At the r²SCAN level, an atomically thin sheet of ScSbSe2Te (remark: doubtful) shows an E_vac − E_VBM of 4.91 eV. At the HSE06@PBE level, an atomically thin sheet of InS shows an E_vac − E_VBM of 6.86 eV. At the PBE level, an atomically thin sheet of BiSb3Se2Te4 shows an E_vac − E_VBM of 4.97 eV. At the rSCAN level, an atomically thin sheet of GeCrTe3 (ε_biax = +3.2% in plane) shows an E_vac − E_VBM of 5.52 eV. At the RPBE level, an atomically thin sheet of ordered Sb2Se0.5Te2.5 (ε_biax = +2% in plane) shows an E_vac − E_VBM of 4.81 eV. At the PBE level, an atomically thin sheet of GeSe shows an E_vac − E_VBM of 4.90 eV. According to PBE, an atomically thin sheet of MoSeTe (+1.2% in-plane uniaxial strain perpendicular to the shortest lattice vector) has an E_vac − E_VBM of 5.04 eV. According to PBE, an atomically thin sheet of AlIn4GaTe3Se3 (ε_biax = -0.75% in plane) (remark: doubtful) has an E_vac − E_VBM of 5.48 eV. At the LDA level, an atomically thin sheet of SnCdSSe (ε_biax = -1.6% in plane) (remark: doubtful) shows an E_vac − E_VBM of 4.34 eV. At the HSE06@PBE level, an atomically thin sheet of BiSbS3 (remark: doubtful) shows an E_vac − E_VBM of 6.44 eV. According to PBEsol, an atomically thin sheet of SnSSe (remark: doubtful) has an E_vac − E_VBM of 6.29 eV. According to PBE, a sheet of ZrSSe (remark: doubtful) has an E_vac − E_VBM of 6.58 eV. According to PBEsol, a sheet of AsTeCl has an E_vac − E_VBM of 5.73 eV. At the LDA level, an atomically thin sheet of InI shows an E_vac − E_VBM of 4.86 eV. According to PBEsol, an atomically thin sheet of Bi2GaSbTe6 has an E_vac − E_VBM of 5.13 eV. At the PBE level, an atomically thin sheet of BiCl3 (ε_biax = +2.4% in plane) shows an E_vac − E_VBM of 7.39 eV. According to HSE06@PBE, an atomically thin sheet of ordered In0.75Ga0.25Se has an E_vac − E_VBM of 6.37 eV. According to PBEsol, an atomically thin sheet of ordered W0.5Mo0.5Se2 has an E_vac − E_VBM of 5.05 eV. According to LDA, a sheet of MgSn2O3 has an E_vac − E_VBM of 4.99 eV. At the HSE06 level, an atomically thin sheet of ordered InSe0.5S0.5 (remark: doubtful) shows an E_vac − E_VBM of 6.81 eV. At the PBEsol level, a sheet of ZrSn3S8 shows an E_vac − E_VBM of 6.57 eV. According to HSE06@PBE, an atomically thin sheet of ordered W0.5Mo0.5S2 (+1.5% in-plane uniaxial strain perpendicular to the shortest lattice vector) has an E_vac − E_VBM of 6.00 eV. According to PBEsol, an atomically thin sheet of InBr3 has an E_vac − E_VBM of 7.28 eV. According to PBEsol, an atomically thin sheet of Ti3SeS5 (fixed Hf3SeS5 cell) (remark: doubtful) has an E_vac − E_VBM of 6.09 eV.